First-principles data

Formula & Symmetry & Case & Method & Remark & Result & experiment \\
\hline
NbTaC2 & P4/mmm, No. 123 & - & LAK & - & density of states within about 0.2 eV of the Fermi level 0.327 states/eV per atom; mean Fermi velocity 8.927 10⁵ m/s & - \\
Mg2CdCu3O6 & P3m1, No. 156 & - & DFT (PBE) & doubtful & density of states within about 0.4 eV of the Fermi level 0.464 states/eV per atom; spin polarisation near the Fermi level -53.27 % & - \\
aluminum orthophosphate & I-4, No. 82 & - & DFT (PBE) & - & formation energy -2.7 eV/atom & AlPO4 (hexagonal, P3121): formation enthalpy = -1734 kJ/mol (298.15 K) \\
CuZn & R-3m, No. 166 & +2.25% biaxial strain in the (0001) plane, other dimensions held & DFT (PBEsol) & - & mean distance to the nearest neighbour 2.591 Å; shortest distance from Zn to its first shell of neighbours 2.591 Å; longest distance from Zn to its first shell of neighbours 2.679 Å & - \\
InB2N3 & P6_3/mcm, No. 193 & - & rev-vdW-DF2 & - & formation energy -0.6 eV/atom & - \\
LaLi & Pm-3m, No. 221 & on the lattice of LaMg & DFT (PBEsol) & - & density of states within about 0.2 eV of the Fermi level 1.696 states/eV per atom; mean Fermi velocity 3.284 10⁵ m/s & - \\
Li4PbSiP4 & Amm2, No. 38 & - & SevenNet-l3i5 (machine-learned potential) & doubtful: it relaxed to a cell whose proportions differ from the given one's by over 8%; without LO-TO splitting & highest zone-center phonon frequency 538 cm-1 & - \\
Mo2Co & I4/mcm, No. 140 & - & SevenNet-0 (machine-learned potential) & - & bulk modulus 230 GPa & - \\
HgMg3S4 & P3m1, No. 156 & - & DFT-LDA & - & hole mass (harmonic mean over directions) 0.432 m_e & - \\
Mg2HgZnTe4 & Cm, No. 8 & - & PBE0@PBE & - & calculated smallest direct gap 2.405 eV & - \\
Si5Ge3 & P-43m & -1.5% uniaxial strain along [110] & DFT (PBEsol) & - & energy relative to the unstrained cell 2.240 meV/atom; uniaxial stress, positive in tension -2.269 GPa & - \\
CaH2O2 & - & 2D sheet & DFT (PBEsol) & - & ionization energy 4.7 eV & - \\
Ta5Ni & Cmmm, No. 65 & at 7.5 GPa & SCAN & - & density of states within about 0.2 eV of the Fermi level 0.834 states/eV per atom & - \\
half-Heusler ScPtSb & - & - & PET-OMat-S (machine-learned potential) & without LO-TO splitting & highest zone-center phonon frequency 217 cm-1 & - \\
RuCoSi4 & P4/mmm, No. 123 & at 4 GPa & DFT (PBE) & - & lattice constant a 3.724 Å; lattice constant c 5.890 Å; density 5.536 g/cm³; mean distance to the nearest neighbour 2.319 Å; shortest distance from Si to its first shell of neighbours 2.291 Å; longest distance from Si to its first shell of neighbours 2.669 Å & - \\
Si2GeO6 & C222, No. 21 & -1% biaxial strain in the (001) plane & PBE+D3(BJ) & doubtful & hole mass (harmonic mean over directions) 2.542 m_e & - \\